{"compound": "amorphous In-Ga-Zn oxide (In:Ga:Zn = 2:1:3)", "system": "O atom (neighbours Zn at 1.94 Å (which has 4 O), Zn at 2.03 Å (4 O), In at 2.10 Å (6 O), Zn at 2.13 Å (4 O)), defect-free, quenched sample 2, 1 eV broadening, energy scale calibrated to ZnO's measured peak", "method": "r2SCAN with a full core hole", "remark": "such values missed their lab check; a learned potential made the glass", "onset energy of the oxygen K-edge NEXAFS spectrum at the 0.25 Mb level [eV]": 531.88, "center of gravity of the O K-edge absorption from 528 to 548 eV [eV]": 538.32, "O K-edge absorption peak energy (single peak) [eV]": 535.0}
{"compound": "reduced-density amorphous InGaZnO4 (ρ = 5.24 g cm⁻³)", "system": "O atom (neighbours Ga at 1.85 Å (which has 4 O), Zn at 1.93 Å (4 O), In at 2.17 Å (6 O); 3.27 Å from the defect) at an O vacancy (charge 0; the missing O was bonded to 1 Ga and 2 Zn; nearest metals Ga at 1.6 Å, Zn at 1.7 Å, Zn at 2.1 Å, Zn at 2.9 Å and Ga at 3.0 Å), 1 eV broadening, energy scale calibrated to ZnO's measured peak", "method": "LAK with a full core hole on r2SCAN geometries", "remark": "such values missed their lab check; a learned potential made the glass; includes a lasting rearrangement of the glass", "onset energy of the oxygen K-edge NEXAFS spectrum at the 0.25 Mb level [eV]": 531.81, "center of gravity of the O K-edge absorption from 528 to 548 eV [eV]": 538.46, "1st peak energy in O K-XANES (of 4 peaks) [eV]": 535.7, "energy of the 2nd of 4 peaks in the O K-edge XANES [eV]": 537.5, "O K-edge XANES peak position (peak 3 of 4) [eV]": 543.6, "energy position of peak 4 of 4 in the O K-edge X-ray absorption near-edge structure [eV]": 545.8}